First-principles data

Calculations on triclinic BaAg$_2$VSeS$_3$ (P1, no. 1) with SevenNet-l3i5 (machine-learned potential) (remark: doubtful: the cells may differ in a second way, such as a distortion that only some of them made, so their differences needn't come from the stated change) yield a ΔE$_{mix}$ vs. I222 BaAg$_2$VS$_4$ and I222 BaAg$_2$VSe$_4$ of -5.443 meV atom⁻¹.